DFT results

crystal & symmetry & system & functional & result \\
\hline
Be$_{2}$BaK$_{2}$F$_{8}$ & R$\bar{3}$m & - & DFT (r2SCAN) & conduction-band effective mass 0.57 m0 \\
Rh$_{5}$CoTa$_{4}$ & P$\bar{1}$ & - & DFT (r2SCAN) & product of resistivity and electron mean free path along the least favourable axis 24.0 ×10⁻¹⁶ Ω m² \\
YCu5Au7 & Imm2 & - & DFT (r2SCAN) & imaginary part of the dielectric constant due to interband transitions at 3 eV 10; imaginary part of the dielectric constant due to interband transitions at 5 eV 4.7 \\
Cs$_{2}$Ca$_{2}$P$_{6}$O$_{18}$·2H$_{2}$O & P2$_{1}$/c & - & DFT (r2SCAN) & energy separation ΔE to the next valence band 0.00 eV \\
C$_{15}$H$_{10}$MnO$_{7}$ & C2/c & - & r²SCAN+rVV10 & Néel temperature T$_{N}$ 13 K; mean-field ordering temperature 24 K; Weiss temperature -27 K; width of the magnon spectrum 2.6 meV; maximum magnon velocity v$_{max}$ 1.3 km/s; lowest magnon velocity 0.87 km/s \\
SnRu$_{4}$Hf$_{3}$ & Pmmm & - & hybrid DFT (HSE06) & calculated band gap 0.00 eV \\
RuBi$_{2}$Ba$_{3}$O$_{9}$ & P$\bar{3}$c1 & Mössbauer signal from 99Ru nuclei & DFT (r2SCAN) & isomer shift (IS) at the Ru site relative to Ru metal -0.05 mm/s; eQV_zz(Ru) 0.07 mm/s \\
AuCsTe$_{3}$ & C2/c & - & r²SCAN+rVV10 & m$_{e}$* at 5° from [101] 0.27 m0; effective electron mass in the b direction 0.84 m0; m$_{e}$* at 2° from [10$\bar{1}$] 1.4 m0 \\